First-principles data

## Ruddlesden-Popper-type Ba4Zr3O10, stress-free, space group Cmce, the ideal Ruddlesden-Popper cell's axes a ≤ b, single domain at 0 K and fixed strain
DFT (LDA) results
remark: its symmetry isn't settled; one mode may be slightly unstable
mean static dielectric constant ε0: 42.0
static k-value in the a direction: 48.8
b-axis static dielectric constant: 48.8
static permittivity εc: 28.3

## borosilicate glass (4 B : 15 Si) with a single In interstitial, Fermi energy at midgap
PBEsol on r2SCAN geometries results
remark: not checked against measurements; the glass is a bond-switching model
equilibrium charge state: 1 e